DFT results

According to hybrid DFT (HSE06), a Zn–C defect pair (Zn_Al–C_O) in alpha-alumina (most stable geometry for each charge state) (remark: not checked against measurements) has a change in charged-state formation energy at E_F = VBM, q = +1, hydrostatic ΔV/V = -1.5% of 216 meV, a change in charged-state formation energy at E_F = VBM, q = +1, hydrostatic ΔV/V = +1.5% of -219 meV, a formation enthalpy change of the defect in charge state +1 with -2% equibiaxial strain in the (001) plane, Fermi energy at the valence-band edge of 673 meV, a formation enthalpy change of the defect in charge state +1 with +2% equibiaxial strain in the (001) plane, Fermi energy at the valence-band edge of -480 meV, a formation energy at -1% strain under [100] uniaxial stress relative to the unstrained crystal, charge state +1, energetically most favourable orientation, Fermi level at the valence band maximum of 40 meV and a formation energy at +1% strain under [100] uniaxial stress relative to the unstrained crystal, charge state +1, energetically most favourable orientation, Fermi level at the valence band maximum of -198 meV.
According to hybrid DFT (HSE06), La on Hf's site next to N on O's site in HfO2 (space group Pca21) (in its lowest form at each charge) (remark: not checked against measurements) has a ΔE^f (q = 0, hydrostatic, ΔV/V_0 = -1.5%) of 301 meV, a ΔE^f (q = 0, hydrostatic, ΔV/V_0 = +1.5%) of -292 meV, a strain-induced shift in formation energy under -2% in-plane biaxial strain on (001), charge state q = 0 of 373 meV, a strain-induced shift in formation energy under +2% in-plane biaxial strain on (001), charge state q = 0 of -367 meV, a formation energy change ΔE_form of the defect in charge state 0 (uniaxial stress ∥ [100], -1% strain) of 98 meV and a formation energy change ΔE_form of the defect in charge state 0 (uniaxial stress ∥ [100], +1% strain) of -93 meV.